Task: estimate the optB88-vdW//rev-vdW-DF2 result for CH2C(CH)C(CH2)CH2_ads → CH2C(C)C(CH2)CH2_ads + H_ads on aluminum-terminated RuAl(100) (remark: not checked against measurements).
Answer: reaction energy with each species adsorbed separately 0.72 eV

Task: estimate the HSE06 on r2SCAN+rVV10 geometries result for free-standing TiO2 in the rutile structure (P42/mnm, (110) slab, thickness = 4 cation layers) (2×1 cell, with 1 × (O replaced by 2 F) on each face per 38 Å² cell) (remark: not checked against measurements; these methods wrongly put other TiO2 phases below rutile).
Answer: energy relative to the bulk rutile (P42/mnm) phase and free HF and H2O at 0 K -25.1 meV per cation

Q: What does HSE06 on r2SCAN geometries give for an O atom (neighbours Ga at 1.89 Å (which has 4 O), Ga at 1.89 Å (3 O), Ga at 1.90 Å (4 O); 3.35 Å from the defect) at an O vacancy holding one H (charge 0; as H on metal; the missing O was bonded to 3 Ga; nearest metals Ga at 1.7 Å, Ga at 1.9 Å, Ga at 2.1 Å, Ga at 3.4 Å and Ga at 3.5 Å) in amorphous Ga-Zn oxide (Ga:Zn = 5:1) (remark: a learned potential made the glass; it may ionize in a larger cell; this form is never the stable one in HSE06)?
A: The s contribution to the local spin moment in the PAW sphere is 0.007 electrons and the spin-up minus spin-down p occupancy of the atom's PAW sphere is 0.024 electrons.

Q: What does optB88-vdW//r2SCAN+rVV10 give for the reaction NH2* + BuPO3H2 → O2P(OH)Bu* + NH3 (BuPO3H2 = butylphosphonic acid) on NH2/NH3-terminated AlN(0001), with NH2 on 3/4 and NH3 on 1/4 of the topmost Al atoms (cell footprint 1.00 nm²) (remark: not checked against measurements; the polar slab has an unscreened field)?
A: The net reaction energy with reactants and products at infinite separation is -1.21 eV.

Q: What does PBEsol give for anatase TiO2 with 2 Ba for Ti and 2 O vacancies in 8 formula units (lowest arrangement found, stress-free, space group P-1, the ideal anatase cell's axes a ≤ b) (remark: not checked against measurements; the anatase cell is probably only metastable)?
A: The mean O Born charge Z* parallel to a is -2.57 e, the average O Born charge Z* parallel to b is -2.23 e and the avg. O Born effective charge (BEC, cc component) is -2.60 e.

Q: What does LAK on r2SCAN geometries give for an O atom (bonded to 2 In and 1 Ga; 3.65 Å from the defect) at interstitial H (charge +1; as a hydroxyl; nearest metals Zn at 2.2 Å, Ga at 2.3 Å, In at 2.4 Å, In at 2.6 Å and Zn at 2.7 Å) in amorphous-phase InGaZnO4 (remark: such values missed their lab check; a learned potential made the glass; the sign means little, as η is near 1)?
A: The NQCC C_Q for ¹⁷O is -4.12 MHz.

Q: What does ωB97M-V/C-PCM//B3LYP-D4 give for Si–Si scission by OH⁻(aq) at Si(OH)2-Si in a Si(100) cluster model (edge site, H-terminated Si10 cage) (3 added explicit waters, c(etchant) = 1 mol/L, along the associative path) (remark: this method missed its lab check)?
A: The Gibbs energy of activation at 25 °C taken as the largest increase from the reactants or any preceding minimum is 53.9 kJ mol⁻¹ and the log10 of the per-bond transition state theory rate in s⁻¹ at 25 °C in 1 M etchant is 3.4.

Task: estimate the HSE06 on r2SCAN geometries (VASP) result for Al_Si at the (111) CTB in Si (Fd-3m) (charge state 0, with its electron or hole retained, as under heavy doping) (remark: not checked against measurements; the cell has little or no gap).
Answer: ΔE_seg (site adjacent to the fault plane, nearest position, negative = segregation favored) -0.068 eV

Q: What does PBE0-D3(BJ)//ωB97X-D3(BJ) give for the gas-phase dissociative ionization e⁻ + Fe(chd)(CO)2 → Fe(chd)(CO)⁺ + CO + 2 e⁻ (chd: 1,3-cyclohexadiene) (remark: not checked against measurements; a ground state's spin is unsure)?
A: The thermodynamic energy threshold E_thr at 0 K is 7.24 eV.

Q: What does RPBE at r2SCAN's lattice give for C substituting for O complexed with C substituting for O in HfO4Zr (Pc) (polar orthorhombic phase, Hf and Zr in alternate (001) planes, charge -2, at a 4-fold site of O and a 3-fold site of O, C1 symmetry, local vibrational mode: the 2nd highest of 2, an asymmetric Hf-C-Zr stretch) (remark: its lab check passed, but had no case like this; may lie within the host's longitudinal optical band)?
A: The harmonic wavenumber is 789 cm-1.

Task: estimate the r2SCAN+rVV10 result for Cu(100) + 15.8 N/nm² (adsorbed on the bare surface) (simulation cell with a 1.01 nm² cross-section parallel to the surface) (remark: a rebuilt layer, which a real surface needn't reach).
Answer: ⟨Q_Bader⟩ for added N bound to 5 Cu, the highest of which is more than 0.6 Å above it -1.24 e and mean bonded N–Cu interatomic distance for introduced nitrogen (coordinated by 5 Cu, at least one exceeding its height by more than 0.6 Å) 1.891 Å

Task: estimate the TASK on r2SCAN geometries result for Al-substituted InGaZnO4 (R3m, 11.1% of the Zn sublattice, 1.4×10²¹ cm⁻³) (crystalline, Ga and Zn in distinct layers, ordered neutral dopants, lattice constants fixed at pristine r2SCAN values, SOC neglected) (remark: not checked against measurements).
Answer: n/ND 1